Calculations on the etch step (*O)HfF3 + H2O(g) → *OH + HfF3(OH)(g) (H2O breaking the last Hf-O back bond; once the site has reacted with 2 HF; Hf in place of the reacting Si atom; the site also has a dative bond to *OH) on single-silanol-terminated (101) surface of α-cristobalite SiO2 with a hydroxyl density of 4.9 nm⁻² (1.63 nm² cell) with RPBE//r²SCAN+rVV10 (remark: r2SCAN+rVV10 missed its lab check on barriers; a higher saddle may lie on the way; a lower path may exist; the reference surface relaxed to a lower form; the saddle covers only part of the step) yield an activation barrier (from the adsorbed state) of 1.11 eV, a transition-state energy (relative to the separated reactants) of 0.88 eV and an overall barrier (largest rise from any state to a later one, desorption included) of 1.11 eV.

With rev-vdW-DF2//r²SCAN+rVV10, we obtain for the reaction In(CH3)2* → InCH3* + CH3* (decomposition of an adsorbed fragment; the group's CH3 moves to a surface Ge atom that is three or more bonds from its site, and its In atom bonds to a surface Ge atom that is two bonds from its site) at the two atoms of one dimer (Ge-In(CH3)2 and Ge-CH3) on otherwise adsorbate-free Ge(001)-(2×1) (2.56 nm² cell) (remark: r2SCAN+rVV10 missed its lab check on barriers; the reference surface relaxed to a lower form) an activation barrier of 0.55 eV and a reverse barrier of 1.18 eV.